La2ZnP4 (space group P-4m2) by r²SCAN -> interband ε2 (3 eV) 10, interband ε2 (5 eV) 8.4
ThSr2BaSe7 (space group Imm2, No. 44) by r2SCAN+rVV10 -> energy of formation -1.86 eV/atom